compound & method & remark & result \\
\hline
adsorbed Ru(CH$_{2}$C(CH)CH$_{2}$) on Ru(10$\bar{1}$1) & rev-vdW-DF2 & this method missed its lab check & formation energy (reference species: Ru(s), CH$_{4}$(g), H$_{2}$(g)) 3.33 eV \\
MoCp2 adsorbed on Mo(111) & r²SCAN+rVV10//rev-vdW-DF2 & the same calculation in rev-vdW-DF2 missed its lab check & formation energy (reference species: Mo(s), CH$_{4}$(g), H$_{2}$(g)) 8.58 eV \\